Relaxed structures from a DFT study of a 5-layer stack of MoSe2 in AbA CaC BcB CaC AbA stacking; sites lettered from the bottom, anions in capitals

They can include metastable forms, forms that only their symmetry keeps from distorting, and reference structures, such as a clean host or a free molecule. Many lattices were held, and may come from another functional.

A free-standing sheet (5 Mo and 10 Se atoms), relaxed in r2SCAN+rVV10:
15
Lattice="2.8598 -1.6511 0 2.8598 1.6511 0 0 0 44" pbc="T T F"
Se 0 0 7.199
Mo 1.907 0 8.86
Se 0 0 10.521
Se 3.813 0 13.771
Mo 0 0 15.433
Se 3.813 0 17.093
Se 1.907 0 20.339
Mo 3.813 0 22
Se 1.907 0 23.661
Se 3.813 0 26.907
Mo 0 0 28.567
Se 3.813 0 30.229
Se 0 0 33.479
Mo 1.907 0 35.14
Se 0 0 36.801

A free-standing sheet (5 Mo and 10 Se atoms), relaxed in rev-vdW-DF2:
15
Lattice="2.8525 -1.6469 0 2.8525 1.6469 0 0 0 44" pbc="T T F"
Se 0 0 7.291
Mo 1.902 0 8.969
Se 0 0 10.649
Se 3.803 0 13.803
Mo 0 0 15.485
Se 3.803 0 17.164
Se 1.902 0 20.32
Mo 3.803 0 22
Se 1.902 0 23.68
Se 3.803 0 26.836
Mo 0 0 28.515
Se 3.803 0 30.197
Se 0 0 33.351
Mo 1.902 0 35.031
Se 0 0 36.709

A free-standing sheet (5 Mo and 10 Se atoms), relaxed in optB86b-vdW:
15
Lattice="2.8502 -1.6456 0 2.8502 1.6456 0 0 0 44" pbc="T T F"
Se 0 0 7.262
Mo 1.9 0 8.941
Se 0 0 10.621
Se 3.8 0 13.789
Mo 0 0 15.47
Se 3.8 0 17.15
Se 1.9 0 20.319
Mo 3.8 0 22
Se 1.9 0 23.681
Se 3.8 0 26.85
Mo 0 0 28.53
Se 3.8 0 30.211
Se 0 0 33.379
Mo 1.9 0 35.059
Se 0 0 36.738

A free-standing sheet (5 Mo and 10 Se atoms), relaxed in LDA:
15
Lattice="2.8095 -1.6221 0 2.8095 1.6221 0 0 0 44" pbc="T T F"
Se 0 0 7.592
Mo 1.873 0 9.255
Se 0 0 10.918
Se 3.746 0 13.958
Mo 0 0 15.624
Se 3.746 0 17.286
Se 1.873 0 20.336
Mo 3.746 0 22
Se 1.873 0 23.664
Se 3.746 0 26.714
Mo 0 0 28.376
Se 3.746 0 30.042
Se 0 0 33.082
Mo 1.873 0 34.745
Se 0 0 36.408
